First-principles data

Formula; Symmetry; System; Functional; Remark; Result; measured
Al3Hf; #221; on the lattice of HfRh3; r2SCAN meta-GGA; doubtful; avg. Fermi velocity v_F 8.377 10⁵ m/s; -
L12 AuCu3; #221; -; DFT (PBEsol); doubtful; avg. Fermi velocity v_F 8.622 10⁵ m/s; -
Se; #55; -; r2SCAN+D3(BJ); doubtful; avg. Fermi velocity v_F 12.01 10⁵ m/s; -
CsCl-type AlIr; -; -; r2SCAN meta-GGA; -; "avg. Fermi velocity v_F 4.199 10⁵ m/s; arithmetic mean of the Voigt and Reuss shear moduli 110.6 GPa; polycrystalline Young's modulus (Hill) 289.7 GPa; c11 354.4 GPa; c12 204.1 GPa; c44 143.2 GPa"; -
Fe2PdPt; #47; -; DFT (PBEsol); doubtful; avg. Fermi velocity v_F 4.167 10⁵ m/s; -
Bi2PbSn; #156; -0.75% biaxial strain in the (0001) plane; DFT-LDA; doubtful; avg. Fermi velocity v_F 5.800 10⁵ m/s; -
Al2Ni; #164; -; AM05; doubtful; avg. Fermi velocity v_F 5.784 10⁵ m/s; -
Ge2PbTa; #25; -; DFT (PBE); -; avg. Fermi velocity v_F 3.587 10⁵ m/s; -
B2 AlCo; -; at 6 GPa; DFT (PBEsol); doubtful; avg. Fermi velocity v_F 3.039 10⁵ m/s; -
Ge2Sn; I4/mmm; -; r2SCAN meta-GGA; doubtful; avg. Fermi velocity v_F 12.31 10⁵ m/s; -
GaInNSb; #160; -; DFT (PBE); doubtful; avg. Fermi velocity v_F 4.454 10⁵ m/s; -
FePd; #187; -; DFT (PBEsol); -; "avg. Fermi velocity v_F 3.441 10⁵ m/s; spin polarization ratio near the Fermi energy -68.27 %; max. atomic spin moment m_s 2.823 μB"; FePd (P4/mmm): ordered moment = 2.9 μB (for Fe, neutron diffraction)